According to HSE06+D3(BJ), Hf₃S₂Se₃Te (space group Cm) has a calculated band gap of 0.65 eV. At the DFT (PBEsol) level, AlVO₄ (space group P2/c) shows a low-frequency dielectric constant of 32.9.